Relaxed structures from a DFT study of a Ga vacancy near the interface of Al2SiO5 on GaN(0001)

They can include metastable forms and reference structures, such as a clean host or a free molecule. Learned potentials proposed many of the starting structures, and made any amorphous part.

A periodic cell (Al30Ga74H4N75O76Si15, charge -2, net moment 1 μB), relaxed in r2SCAN:
274
Lattice="11.4785 0 0 -0.4415 11.47 0 0.5053 -0.5656 23.5528" pbc="T T T"
N 3.594 0.918 0.016
N 10.289 7.843 0.049
N 7.245 8.606 0.022
N 1.002 10.131 0.029
N 0.475 1.658 0.051
N 2.7 3.958 0.072
N 8.084 5.549 0.056
N 9.39 10.87 0.065
Ga 8.466 0.721 0.502
Ga 5.389 1.491 0.496
Ga 7.578 3.731 0.544
Ga 3.647 7.529 0.541
Ga 4.514 4.513 0.577
Ga 1.422 5.29 0.629
Ga 9.882 6.001 0.61
Ga 6.704 6.823 0.614
Ga 5.854 9.828 0.558
Ga 2.825 10.551 0.594
Ga 2.252 2.187 0.687
Ga 10.694 2.998 0.652
Ga 0.59 8.327 0.656
Ga 8.942 9.078 0.716
Ga -0.323 11.375 0.72
N 8.48 0.684 2.473
N 5.404 1.441 2.463
N 7.608 3.735 2.494
N 4.518 4.493 2.53
N 3.625 7.557 2.519
N 5.855 9.881 2.508
N 2.765 10.615 2.546
N 2.301 2.186 2.601
N 10.7 2.976 2.587
N 1.432 5.292 2.564
N 9.838 6.036 2.555
N 6.734 6.808 2.556
N 0.57 8.33 2.58
N 8.96 9.096 2.622
N -0.335 11.374 2.63
Ga 6.722 0.184 3.175
Ga 3.655 0.923 3.206
Ga 8.917 2.466 3.18
Ga 5.843 3.226 3.163
Ga 2.76 3.995 3.197
Ga 11.151 4.766 3.224
Ga 8.054 5.521 3.179
Ga 4.961 6.281 3.174
Ga 1.893 7.055 3.232
Ga 10.281 7.811 3.241
Ga 7.164 8.591 3.202
Ga 4.092 9.337 3.177
Ga 1.015 10.109 3.247
Ga 9.359 10.891 3.232
Ga 0.54 1.698 3.26
N 6.729 0.182 5.125
N 8.936 2.458 5.125
N 5.851 3.225 5.094
N 2.74 3.988 5.126
N 8.062 5.512 5.108
N 4.965 6.282 5.107
N 7.166 8.606 5.125
N 4.087 9.349 5.125
N 3.643 0.929 5.154
N 0.55 1.69 5.194
N 11.152 4.757 5.158
N 1.879 7.054 5.163
N 10.278 7.823 5.178
N 1.003 10.112 5.186
N 9.377 10.887 5.167
Ga 11.585 -0.095 5.839
Ga 8.491 0.687 5.799
Ga 5.406 1.468 5.795
Ga 2.328 2.22 5.829
Ga 10.697 2.974 5.795
Ga 7.6 3.741 5.768
Ga 4.519 4.509 5.814
Ga 1.447 5.265 5.805
Ga 9.812 6.028 5.795
Ga 6.722 6.8 5.805
Ga 3.677 7.542 5.776
Ga 0.572 8.327 5.843
Ga 8.923 9.09 5.811
Ga 5.845 9.86 5.796
Ga 2.776 10.611 5.832
N 6.863 6.858 7.646
N 8.511 0.689 7.744
N 5.409 1.444 7.731
N 10.702 2.968 7.742
N 7.611 3.731 7.711
N 4.464 4.379 7.658
N 1.442 5.264 7.747
N 9.859 6.018 7.727
N 3.502 7.713 7.664
N 5.849 9.87 7.743
N 11.581 -0.103 7.797
N 2.288 2.185 7.784
N 0.578 8.344 7.791
N 8.961 9.119 7.75
N 2.765 10.616 7.79
Ga 5.8 3.303 8.347
Ga 8.012 5.558 8.296
Ga 6.729 0.191 8.351
Ga 3.656 0.939 8.398
Ga 0.53 1.689 8.397
Ga 8.93 2.484 8.37
Ga 2.805 4.02 8.386
Ga 11.166 4.753 8.364
Ga 1.905 7.02 8.432
Ga 10.266 7.813 8.356
Ga 7.16 8.541 8.358
Ga 9.362 10.869 8.426
Ga 4.116 9.33 8.459
Ga 1.008 10.127 8.469
N 8.069 5.546 10.231
N 6.715 0.221 10.281
N 8.946 2.494 10.337
N 5.812 3.259 10.306
N 11.172 4.755 10.323
N 10.298 7.809 10.296
N 7.155 8.57 10.31
N 3.639 0.921 10.373
N 0.499 1.687 10.368
N 2.73 3.994 10.366
N 1.891 7.06 10.358
N 4.073 9.31 10.399
N 9.312 10.862 10.407
N 4.9 6.276 10.541
N 0.982 10.169 10.489
Ga 7.581 3.805 10.836
Ga 9.815 6.036 10.84
Ga 6.653 6.759 10.84
Ga 5.403 1.476 10.923
Ga 2.29 2.207 10.878
Ga 0.568 8.321 10.943
Ga 5.856 9.87 10.902
Ga 11.487 -0.071 11.042
Ga 8.442 0.718 10.954
Ga 10.696 3.007 10.968
Ga 4.502 4.545 10.996
Ga 1.448 5.298 10.963
Ga 8.905 9.01 11.005
Ga 2.823 10.601 11.101
Ga 3.662 7.513 11.164
H 9.105 8.724 12.498
O 5.989 10.322 12.626
O 7.575 3.836 12.697
O 9.81 5.679 12.706
O 6.931 6.463 12.675
O 8.342 1.086 12.837
O 5.449 1.815 12.803
O 2.23 2.066 12.753
O 0.86 8.205 12.768
O 11.082 0.365 12.912
O 11.102 3.156 12.894
O 4.116 4.141 12.94
O 1.204 5.461 12.885
O 3.294 10.528 12.884
O 3.513 7.229 12.998
Al 7.104 2.271 13.395
Al 0.611 1.771 13.505
Al 11.155 4.835 13.475
Al 8.203 5.439 13.484
Al 3.863 2.269 13.596
Al 2.14 6.666 13.836
Al 9.5 0.182 13.879
O 8.129 10.1 14.03
Si 6.443 10.076 14.108
Si 0.529 8.848 14.201
Al 6.375 7.051 14.259
Si 4.272 4.769 14.448
Si 2.866 10.838 14.382
O 1.338 10.224 14.454
O 10.489 8.951 14.569
O 3.456 0.937 14.693
O 8.148 7.042 14.665
O 5.964 8.648 14.67
O 5.553 5.618 14.823
O 8.72 4.484 14.883
Al 8.824 8.648 14.869
O 7.099 2.395 15.075
O 2.943 5.509 15.128
O 1.125 7.557 15.106
O 6.465 -0.28 15.172
O 0.766 1.714 15.187
O 4.106 3.263 15.165
O 11.181 5.241 15.266
O 9.716 0.744 15.47
O 3.543 10.295 15.848
Si 9.746 4.757 16.016
Al 0.08 6.753 16.443
O 8.615 9.24 16.449
Al 1.04 0.801 16.561
Si 6.65 2.436 16.564
Al 5.594 -0.377 16.651
Al 3.609 2.377 16.722
O 10.086 3.357 16.835
O 5.292 1.51 16.85
O 1.755 3.504 16.941
O 0.737 10.557 16.881
Al 9.476 1.397 16.996
Al 2.768 5.028 16.96
O 9.693 6.102 16.966
O 6.574 3.888 17.214
O 2.659 0.967 17.313
O 1.453 6.171 17.422
Al 2.639 10.632 17.393
O 7.759 1.61 17.517
O 11.144 8.123 17.458
Al 11.701 3.233 17.671
O 3.884 6.604 17.695
O 6.705 6.779 17.741
O 3.974 3.859 17.769
O 6.515 10.13 17.773
O 11.293 1.386 17.872
Si 8.129 9.706 17.855
Si 0.375 9.414 17.99
Al 8.426 6.735 18.228
O 2.014 9.05 18.202
O 4.191 10.801 18.223
O 9.339 -0.275 18.261
Al 2.401 7.315 18.445
Si 5.312 6.891 18.524
Al 5.534 4.064 18.593
O 8.423 8.442 18.844
O 11.308 4.102 19.123
Al 10.736 0.16 19.247
Al 5.424 10.059 19.221
O 11.231 10.204 19.219
O 8.82 5.305 19.274
O 4.955 8.298 19.276
Al 7.541 1.723 19.374
O 9.167 2.536 19.412
O 5.37 5.572 19.547
O 6.202 2.811 19.632
Si 9.76 4.08 19.642
O 7.072 0.085 19.967
O 2.065 6.953 20.053
O 10.685 0.901 20.901
O 5.351 10.014 21.08
O 1.749 -0.379 21.29
O 7.681 1.979 21.327
O 1.42 2.559 21.294
O 10.13 3.796 21.268
O 2.329 4.719 21.299
O 9.394 7.306 21.282
O 6.362 7.487 21.327
O 2.933 9.04 21.346
O 8.042 9.857 21.324
O 4.613 2.613 21.399
O 0.243 8.636 21.438
Al 9.444 2.134 21.545
Si 6.248 2.929 21.507
O 6.708 4.472 21.484
Al 5.677 5.866 21.503
O 0.264 6.007 21.451
Si 2.433 6.346 21.493
O 4.06 6.673 21.489
Al 4.611 8.428 21.525
Si 6.754 10.801 21.474
Al 0.463 4.225 21.574
Al 7.935 8.139 21.678
Al 0.836 0.984 21.754
Al 3.053 3.198 21.785
Si 10.877 7.307 21.849
Si 1.526 9.585 21.811
H 4.049 0.351 22.549
H 8.555 4.997 22.589
H 9.901 10.23 22.599
N 7.184 -0.342 23.241
N 9.476 1.927 23.427
N 6.32 2.686 23.399
N 2.318 6.518 23.355
N 11.697 4.162 23.502
N 5.481 5.712 23.509
N 4.634 8.732 23.481

A periodic cell (Al30Ga74H4N75O76Si15, charge -1), relaxed in r2SCAN:
274
Lattice="11.4785 0 0 -0.4415 11.47 0 0.5053 -0.5656 23.5528" pbc="T T T"
N 3.559 0.932 0.033
N 0.97 10.146 0.045
N 0.444 1.675 0.064
N 2.672 3.98 0.088
N 8.044 5.565 0.075
N 10.26 7.858 0.065
N 7.208 8.614 0.061
N 9.353 10.882 0.076
Ga 8.431 0.736 0.51
Ga 5.357 1.506 0.5
Ga 7.547 3.743 0.555
Ga 4.485 4.531 0.594
Ga 1.393 5.315 0.646
Ga 9.845 6.015 0.617
Ga 6.661 6.831 0.645
Ga 3.611 7.543 0.564
Ga 5.817 9.842 0.589
Ga 2.79 10.566 0.62
Ga 2.218 2.208 0.697
Ga 10.661 3.019 0.657
Ga 0.563 8.336 0.674
Ga 8.911 9.092 0.734
Ga -0.363 11.391 0.725
N 8.43 0.701 2.482
N 5.357 1.464 2.472
N 7.558 3.752 2.51
N 3.577 7.574 2.546
N 5.798 9.894 2.544
N 2.251 2.207 2.612
N 10.648 2.995 2.595
N 4.474 4.519 2.553
N 1.388 5.32 2.594
N 9.781 6.053 2.564
N 6.675 6.82 2.588
N 0.526 8.339 2.606
N 8.909 9.114 2.64
N 2.723 10.627 2.575
N 11.087 11.394 2.635
Ga 6.67 0.207 3.18
Ga 3.608 0.948 3.205
Ga 8.864 2.485 3.188
Ga 5.792 3.249 3.182
Ga 2.716 4.015 3.208
Ga 11.095 4.786 3.226
Ga 8 5.537 3.198
Ga 4.901 6.305 3.224
Ga 10.225 7.824 3.245
Ga 7.115 8.602 3.22
Ga 4.036 9.338 3.229
Ga 0.956 10.131 3.241
Ga 9.305 10.909 3.241
Ga 0.487 1.718 3.26
Ga 1.859 7.079 3.284
N 6.665 0.213 5.131
N 8.866 2.48 5.139
N 5.785 3.253 5.122
N 2.688 4.008 5.142
N 7.993 5.532 5.133
N 7.102 8.614 5.146
N 3.583 0.963 5.152
N 0.482 1.713 5.199
N 11.072 4.779 5.163
N 4.889 6.311 5.162
N 1.838 7.087 5.238
N 10.197 7.84 5.184
N 4.012 9.345 5.199
N 0.922 10.146 5.177
N 9.305 10.905 5.182
Ga 11.509 -0.068 5.841
Ga 8.424 0.71 5.807
Ga 5.342 1.492 5.802
Ga 2.258 2.241 5.823
Ga 10.626 2.993 5.793
Ga 7.536 3.764 5.791
Ga 1.371 5.27 5.782
Ga 9.737 6.05 5.811
Ga 6.65 6.812 5.837
Ga 0.48 8.368 5.814
Ga 8.85 9.11 5.825
Ga 5.792 9.889 5.78
Ga 2.69 10.653 5.799
Ga 4.459 4.538 5.853
Ga 3.636 7.543 5.976
N 5.335 1.477 7.749
N 10.615 2.982 7.743
N 7.535 3.758 7.748
N 4.401 4.444 7.716
N 1.335 5.26 7.719
N 6.732 6.852 7.692
N 5.79 9.918 7.721
N 2.632 10.721 7.747
N 11.485 -0.073 7.807
N 8.437 0.714 7.76
N 2.201 2.229 7.785
N 9.759 6.046 7.758
N 0.415 8.416 7.756
N 8.843 9.136 7.779
N 3.475 7.689 7.939
Ga 11.062 4.762 8.348
Ga 7.912 5.591 8.335
Ga 1.691 7.068 8.252
Ga 4.004 9.496 8.301
Ga 6.66 0.224 8.354
Ga 3.57 0.997 8.395
Ga 0.447 1.714 8.394
Ga 8.854 2.503 8.382
Ga 5.723 3.328 8.359
Ga 2.722 4.043 8.362
Ga 10.154 7.846 8.376
Ga 7.043 8.543 8.36
Ga 9.275 10.884 8.436
Ga 0.914 10.165 8.454
Ga 3.606 7.527 10.083
N 1.76 7.027 10.2
N 6.647 0.242 10.294
N 5.728 3.318 10.34
N 11.065 4.755 10.309
N 7.925 5.594 10.3
N 10.247 7.826 10.34
N 7.027 8.547 10.32
N 4.019 9.394 10.259
N 3.575 0.931 10.378
N 0.426 1.689 10.371
N 8.87 2.505 10.356
N 2.659 3.995 10.357
N 9.237 10.85 10.434
N 0.921 10.17 10.501
Ga 5.338 1.49 10.93
Ga 2.214 2.197 10.883
Ga 7.519 3.815 10.871
Ga 1.353 5.291 10.868
Ga 9.732 6.051 10.859
Ga 0.559 8.315 10.921
Ga 5.765 9.891 10.89
Ga 8.378 0.718 10.97
Ga 10.628 3.006 10.985
Ga 8.81 9.008 11.019
Ga 11.42 -0.069 11.056
Ga 4.371 4.453 11.112
Ga 6.601 6.828 11.079
Ga 2.766 10.595 11.096
N 4.568 6.384 11.304
H 8.858 8.575 12.486
O 6.042 10.2 12.623
O 7.555 3.823 12.73
O 9.816 5.669 12.719
O 3.956 6.74 12.654
O 1.266 8.136 12.702
O 8.316 1.069 12.847
O 5.437 1.772 12.811
O 2.214 2.07 12.755
O 1.237 5.44 12.793
O 6.96 6.452 12.821
O 11.068 0.373 12.926
O 11.1 3.162 12.893
O 3.34 10.481 12.856
O 4.162 4.05 12.971
Al 7.083 2.242 13.413
Al 0.602 1.775 13.524
Al 11.194 4.841 13.46
Al 8.241 5.381 13.538
Al 3.849 2.231 13.616
Al 2.306 6.631 13.574
Al 9.491 0.206 13.898
O 8.196 10.078 14.026
Si 0.691 8.748 14.117
Si 6.504 10.026 14.113
O 10.607 8.744 14.291
O 1.382 10.167 14.415
Si 2.906 10.803 14.36
Si 4.356 4.728 14.461
Al 6.481 7.017 14.45
O 3.443 0.896 14.671
O 6.003 8.623 14.735
O 8.242 7.037 14.764
Al 8.968 8.639 14.844
O 8.788 4.449 14.919
O 5.65 5.536 14.889
O 3.041 5.556 15.016
O 1.306 7.478 14.993
O 6.521 -0.282 15.125
O 7.106 2.417 15.081
O 0.796 1.737 15.199
O 4.109 3.24 15.186
O 11.241 5.246 15.24
O 9.72 0.8 15.469
O 3.603 10.28 15.816
Si 9.823 4.755 16.041
Al 0.209 6.744 16.348
O 8.826 9.353 16.39
Al 5.677 -0.378 16.625
Al 1.131 0.871 16.59
Si 6.712 2.45 16.585
O 5.357 1.514 16.849
Al 3.699 2.4 16.781
O 0.834 10.617 16.845
O 10.165 3.372 16.878
Al 2.839 5.055 16.942
Al 9.538 1.397 17.028
O 1.8 3.538 16.974
O 9.773 6.095 16.979
O 6.642 3.9 17.237
O 11.247 8.174 17.245
O 2.749 0.999 17.336
O 1.525 6.188 17.391
Al 2.717 10.649 17.372
O 7.812 1.62 17.53
Al 0.282 3.264 17.742
O 3.939 6.607 17.658
O 6.76 6.776 17.684
O 6.611 10.134 17.717
O 4.043 3.896 17.765
Si 8.233 9.729 17.792
O 11.37 1.405 17.906
Si 0.443 9.431 17.897
Al 8.481 6.726 18.198
O 2.074 9.062 18.154
O 4.277 10.799 18.183
O 9.405 -0.244 18.251
Al 2.464 7.333 18.431
Si 5.373 6.904 18.483
Al 5.596 4.093 18.609
O 8.508 8.444 18.751
O 11.266 10.163 19.145
O 11.337 4.114 19.2
O 5.02 8.315 19.204
Al 5.508 10.057 19.189
Al 10.804 0.142 19.257
O 8.835 5.312 19.271
Al 7.553 1.724 19.39
O 9.175 2.549 19.446
O 5.422 5.611 19.532
O 6.202 2.805 19.637
Si 9.766 4.092 19.671
O 7.102 0.067 19.954
O 2.061 6.965 20.023
O 10.685 0.898 20.903
O 5.342 10.017 21.06
O 1.721 -0.367 21.292
O 7.659 1.974 21.338
O 1.409 2.575 21.308
O 10.108 3.818 21.301
O 2.313 4.739 21.302
O 9.366 7.306 21.304
O 8.025 9.843 21.338
O 4.592 2.628 21.401
O 6.333 7.51 21.354
O 0.208 8.661 21.45
O 2.905 9.046 21.36
Al 9.43 2.141 21.546
Si 6.227 2.936 21.518
O 6.676 4.483 21.49
Al 5.652 5.887 21.512
O 0.274 6.044 21.464
Si 2.4 6.371 21.483
O 4.035 6.696 21.479
Si 6.742 10.796 21.48
Al 0.45 4.245 21.572
Al 4.587 8.453 21.567
Al 7.909 8.135 21.727
Al 0.824 1.002 21.77
Al 3.037 3.221 21.799
Si 1.498 9.599 21.823
Si 10.853 7.327 21.865
H 4.009 0.357 22.566
H 8.506 5.014 22.608
H 9.86 10.239 22.61
N 7.153 -0.336 23.248
N 9.446 1.94 23.433
N 6.291 2.7 23.409
N 2.296 6.539 23.365
N 11.672 4.184 23.512
N 5.445 5.729 23.522
N 4.601 8.75 23.507

A periodic cell (Al30Ga74H4N75O76Si15, charge -1), relaxed in r2SCAN:
274
Lattice="11.4785 0 0 -0.4415 11.47 0 0.5053 -0.5656 23.5528" pbc="T T T"
N 3.594 0.933 0.008
N 0.472 1.669 0.046
N 10.284 7.851 0.048
N 7.242 8.612 0.034
N 0.999 10.144 0.021
N 2.702 3.968 0.064
N 8.079 5.561 0.072
N 9.384 10.875 0.07
Ga 8.461 0.728 0.501
Ga 5.389 1.504 0.493
Ga 7.575 3.74 0.545
Ga 3.647 7.54 0.527
Ga 10.689 3.007 0.644
Ga 4.511 4.527 0.579
Ga 1.416 5.291 0.606
Ga 9.882 6.011 0.608
Ga 6.696 6.832 0.625
Ga 0.586 8.34 0.638
Ga 5.851 9.84 0.554
Ga 2.825 10.565 0.572
Ga 2.249 2.199 0.676
Ga 8.941 9.083 0.72
Ga -0.328 11.386 0.708
N 8.476 0.691 2.476
N 5.406 1.46 2.464
N 7.606 3.747 2.5
N 4.514 4.517 2.541
N 1.422 5.285 2.542
N 3.623 7.573 2.508
N 5.853 9.894 2.509
N 2.768 10.637 2.527
N 2.296 2.199 2.593
N 10.693 2.982 2.584
N 9.836 6.051 2.565
N 6.719 6.817 2.575
N 0.567 8.347 2.566
N 8.959 9.1 2.635
N -0.341 11.387 2.62
Ga 6.717 0.197 3.171
Ga 3.656 0.945 3.188
Ga 0.538 1.708 3.248
Ga 8.912 2.474 3.175
Ga 5.838 3.247 3.162
Ga 2.756 4.004 3.188
Ga 11.146 4.767 3.211
Ga 8.048 5.534 3.176
Ga 4.942 6.304 3.197
Ga 1.884 7.049 3.168
Ga 10.291 7.824 3.24
Ga 7.158 8.602 3.199
Ga 4.084 9.357 3.155
Ga 1.02 10.132 3.214
Ga 9.357 10.903 3.222
N 6.722 0.193 5.128
N 3.651 0.969 5.135
N 8.927 2.462 5.127
N 5.844 3.259 5.098
N 2.738 3.998 5.123
N 8.054 5.531 5.112
N 1.853 7.02 5.08
N 7.163 8.617 5.13
N 4.07 9.378 5.108
N 0.548 1.695 5.19
N 11.142 4.751 5.155
N 4.919 6.334 5.158
N 10.307 7.839 5.213
N 1.018 10.14 5.155
N 9.377 10.894 5.164
Ga 3.573 7.599 5.74
Ga 11.59 -0.095 5.817
Ga 8.486 0.689 5.794
Ga 5.409 1.496 5.787
Ga 2.324 2.233 5.817
Ga 10.689 2.968 5.789
Ga 7.599 3.751 5.76
Ga 4.505 4.532 5.83
Ga 1.436 5.26 5.78
Ga 9.813 6.027 5.77
Ga 6.706 6.815 5.807
Ga 0.641 8.338 5.765
Ga 8.924 9.102 5.785
Ga 5.827 9.869 5.775
Ga 2.783 10.669 5.813
N 2.933 8.025 7.566
N 1.298 8.414 7.631
N 8.508 0.662 7.745
N 5.44 1.482 7.726
N 10.692 2.939 7.742
N 7.617 3.725 7.709
N 4.46 4.409 7.682
N 1.429 5.199 7.735
N 9.87 5.982 7.712
N 6.873 6.854 7.652
N 8.957 9.126 7.737
N 5.789 9.845 7.734
N 11.597 -0.142 7.786
N 2.277 2.201 7.778
N 2.81 10.782 7.767
Ga 6.713 0.186 8.344
Ga 7.976 5.527 8.303
Ga 3.69 1.03 8.407
Ga 0.534 1.672 8.395
Ga 8.92 2.463 8.373
Ga 5.803 3.325 8.352
Ga 2.812 3.981 8.396
Ga 11.162 4.705 8.381
Ga 9.982 7.711 8.412
Ga 7.088 8.537 8.366
Ga 4.011 9.413 8.439
Ga 9.376 10.869 8.436
Ga 1.118 10.21 8.458
Ga 1.962 6.79 8.578
N 8.078 5.546 10.236
N 6.71 0.213 10.274
N 8.942 2.481 10.339
N 5.818 3.267 10.313
N 11.176 4.735 10.336
N 10.308 7.8 10.258
N 7.153 8.567 10.309
N 3.65 0.934 10.384
N 0.501 1.675 10.366
N 2.732 3.986 10.383
N 1.888 7.01 10.43
N 4.054 9.3 10.377
N 9.317 10.851 10.412
N 0.999 10.173 10.456
N 4.892 6.28 10.55
Ga 7.587 3.799 10.849
Ga 5.414 1.482 10.934
Ga 2.289 2.199 10.895
Ga 9.826 6.011 10.865
Ga 6.65 6.752 10.858
Ga 0.581 8.333 10.909
Ga 5.84 9.866 10.891
Ga 11.495 -0.079 11.049
Ga 8.435 0.706 10.959
Ga 10.691 2.982 10.984
Ga 4.506 4.544 11.019
Ga 1.441 5.248 11.046
Ga 8.895 9.018 11.016
Ga 2.832 10.61 11.108
Ga 3.667 7.514 11.206
H 9.147 8.656 12.48
O 5.998 10.304 12.614
O 7.589 3.828 12.706
O 9.821 5.679 12.716
O 6.939 6.454 12.683
O 0.761 8.234 12.717
O 8.349 1.07 12.837
O 5.462 1.809 12.81
O 2.228 2.062 12.761
O 11.093 0.352 12.913
O 11.099 3.143 12.899
O 1.202 5.43 12.939
O 3.306 10.487 12.877
O 4.121 4.131 12.96
O 3.481 7.239 13.025
Al 7.117 2.26 13.406
Al 0.614 1.761 13.521
Al 11.138 4.813 13.519
Al 8.212 5.431 13.501
Al 3.867 2.241 13.607
Al 9.506 0.165 13.885
Al 2.175 6.595 13.904
O 8.142 10.074 14.006
Si 6.453 10.061 14.1
Si 0.518 8.826 14.178
Al 6.385 7.036 14.275
O 1.348 10.185 14.446
Si 2.872 10.8 14.378
Si 4.301 4.729 14.478
O 10.491 8.928 14.602
O 3.455 0.899 14.672
O 8.155 7.022 14.675
O 5.969 8.636 14.661
O 5.579 5.591 14.83
O 8.773 4.464 14.874
Al 8.827 8.633 14.884
O 7.119 2.394 15.082
O 1.126 7.531 15.073
O 6.481 -0.291 15.162
O 0.774 1.728 15.199
O 4.124 3.225 15.178
O 2.976 5.476 15.164
O 11.196 5.234 15.297
O 9.721 0.741 15.469
O 3.557 10.275 15.844
Si 9.757 4.751 16.045
Al 0.083 6.758 16.443
O 8.595 9.248 16.445
Al 5.612 -0.39 16.648
Al 1.064 0.829 16.581
Si 6.674 2.433 16.573
Al 3.65 2.375 16.761
O 5.319 1.502 16.855
O 10.091 3.36 16.872
O 0.753 10.579 16.877
Al 9.491 1.376 17.005
O 1.754 3.509 16.994
Al 2.771 5.025 17.004
O 9.687 6.106 16.976
O 6.593 3.89 17.213
O 2.686 0.975 17.317
O 1.457 6.185 17.424
O 11.147 8.142 17.431
Al 2.651 10.633 17.387
O 7.779 1.611 17.526
Al 11.7 3.24 17.721
O 3.884 6.603 17.71
O 6.702 6.788 17.739
O 3.998 3.863 17.779
O 6.517 10.136 17.773
O 11.303 1.389 17.89
Si 8.129 9.71 17.858
Si 0.381 9.427 17.975
Al 8.421 6.741 18.236
O 2.017 9.057 18.192
O 4.198 10.802 18.218
O 9.351 -0.274 18.257
Al 2.403 7.328 18.45
Si 5.314 6.9 18.532
Al 5.562 4.078 18.598
O 8.426 8.448 18.846
O 11.305 4.111 19.174
Al 5.427 10.071 19.225
O 11.236 10.2 19.212
Al 10.742 0.154 19.258
O 8.806 5.309 19.28
O 4.956 8.307 19.285
Al 7.544 1.722 19.381
O 9.164 2.542 19.441
O 6.21 2.817 19.634
O 5.384 5.581 19.553
Si 9.744 4.09 19.669
O 7.079 0.083 19.962
O 2.06 6.965 20.055
O 10.681 0.903 20.907
O 5.35 10.027 21.083
O 1.746 -0.369 21.282
O 7.668 1.966 21.34
O 1.418 2.568 21.286
O 10.106 3.81 21.293
O 2.326 4.728 21.292
O 9.387 7.311 21.284
O 6.362 7.496 21.332
O 2.932 9.049 21.343
O 8.042 9.865 21.334
O 4.614 2.618 21.397
O 0.259 6.016 21.45
O 0.237 8.645 21.438
Al 9.435 2.137 21.546
Si 6.247 2.934 21.512
O 6.713 4.476 21.489
Al 5.682 5.872 21.505
Si 2.433 6.354 21.49
O 4.061 6.678 21.487
Al 4.612 8.436 21.516
Si 6.755 10.81 21.477
Al 0.453 4.233 21.552
Al 0.835 0.993 21.749
Al 7.933 8.146 21.686
Al 3.052 3.207 21.775
Si 10.872 7.315 21.845
Si 1.522 9.594 21.8
H 4.055 0.374 22.54
H 8.547 5.011 22.605
H 9.889 10.232 22.604
N 7.181 -0.334 23.246
N 9.469 1.933 23.431
N 6.317 2.699 23.407
N 2.316 6.526 23.352
N 11.69 4.169 23.493
N 5.481 5.721 23.51
N 4.634 8.742 23.476
